compound	symmetry	system	theory	remark	result
cubic CdS	F-43m	under uniaxial tension along [100], all other stress components relaxed	RPBE	not checked against measurements; in r2SCAN an instability sets in before the peak	engineering tensile strain at the peak stress 52.5 %
InP	F-43m	ordered alloy with N substituting for 1 of 8 P atoms, cell formula In<sub>8</sub>P<sub>7</sub>N, SG F-43m, charge 0, tensile axis [111], other σ<sub>ij</sub> = 0	RPBE	not checked against measurements; the structure may change to another form before the highest stress; the functionals may not fail in the same way; earlier instabilities weren't tested	engineering tensile strain at the peak stress 17 %; change in the ideal tensile strength from the pure host's -21.4 %
tetragonal VAl<sub>3</sub>	I4/mmm	D0₂₂, ideal tension in [100], relaxed transverse and shear stresses	PBEsol	not checked against measurements; in r2SCAN an instability sets in before the peak	engineering tensile strain at the peak stress 13.8 %
orthorhombic IrSi	Pnma	MnP structure with b < a < c, under uniaxial tensile stress in the [100] direction	RPBE	not checked against measurements; the crystal gives way abruptly	engineering tensile strain at the peak stress 5.6 %